DFT results

| crystal | space group | case | method | remark | result |
|---|---|---|---|---|---|
| SnCuS₂ | P4mm, no. 99 | 2D form, 2-layer slab | rev-vdW-DF2 | doubtful | D(E) averaged from about 0.2 eV below to about 0.2 eV above EF 0.413 states/eV per atom |
| NiCoFe | P3m1, no. 156 | (11-20) surface, 6.3 Å thick film | PW91 | - | D(E) averaged from about 0.2 eV below to about 0.2 eV above EF 1.195 states/eV per atom; near-EF spin polarization -73.26 %; largest local spin magnetic moment μ_spin 3.074 μ_B |
| FeB₄ | Pnnm, no. 58 | (001) surface, 4.5 Å thick film | GGA-PBE | doubtful | D(E) averaged from about 0.2 eV below to about 0.2 eV above EF 0.421 states/eV per atom |
| TiSi | Cmmm, no. 65 | (010) surface, 16.5 Å thick film | GGA-PBEsol | - | D(E) averaged from about 0.2 eV below to about 0.2 eV above EF 0.641 states/eV per atom |
| CuO | P42/mmc | (101) surface, 10.1 Å film | GGA-PBE | - | D(E) averaged from about 0.2 eV below to about 0.2 eV above EF 0.594 states/eV per atom |
| Mo | - | thin film exposing the (001) face, ≈8 Å thick, Mo → Ta substitution at the outermost Mo sites | GGA-PBE | - | D(E) averaged from about 0.2 eV below to about 0.2 eV above EF 1.170 states/eV per atom |
| Au₂Pd | I4/mmm, no. 139 | - | GGA-PBEsol | doubtful | D(E) averaged from about 0.2 eV below to about 0.2 eV above EF 0.380 states/eV per atom |
| SnIn | C2/m, no. 12 | (010) surface, 9.9 Å thick film | GGA-PBEsol | doubtful: the k-mesh, or the interpolation on it, may be too coarse | D(E) averaged from about 0.2 eV below to about 0.2 eV above EF 0.449 states/eV per atom |
| face-centered cubic Ru | - | (110) surface, 8.1 Å thick film | GGA-PBEsol | - | D(E) averaged from about 0.2 eV below to about 0.2 eV above EF 1.248 states/eV per atom |
| 3R-TaS2 | R3m | sheet, 3 layers | rSCAN | - | D(E) averaged from about 0.2 eV below to about 0.2 eV above EF 0.713 states/eV per atom |
| CrMnGe₂ | Fm-3m, no. 225 | (110) surface, 8.2 Å thick film | GGA-PBE | - | D(E) averaged from about 0.2 eV below to about 0.2 eV above EF 0.630 states/eV per atom; near-EF spin polarization -20.46 %; largest local spin magnetic moment μ_spin 2.953 μ_B |
| MgLa₃ | Pm-3m, no. 221 | (111) surface, 11.6 Å thick film | optB88-vdW | - | D(E) averaged from about 0.2 eV below to about 0.2 eV above EF 1.388 states/eV per atom |